r²SCAN+rVV10 gives a surface N atom (bonded to H and Si, and to Si of the adsorbate; donating an H bond to N; level with the adsorbate-free surface's top heavy atom) beside the adsorbed product of the step N-H* + SiH3(NSi2H6) → N-SiH2(NSi2H6)* + H2 on β-Si3N4(0001) with 6.0 NH2 and 6.0 NH per nm² (coverage 0.67 per nm²) (remark: the product may have lower forms) a bond length N-H of 1.02 Å, a bond length N-Si of 1.73 Å, a bond length N-Si (to the adsorbate) of 1.70 Å and a hydrogen-bond length from H to its acceptor (donated to N) of 1.98 Å.